DFT results

scheelite-type strontium molybdate(VI) [I41/a, tetragonal], ε_biax = +1.5% in the (100) plane
functional: DFT-r2SCAN
E_strain: 2.170 meV/atom
mean in-plane stress (negative in compression): 1.565 GPa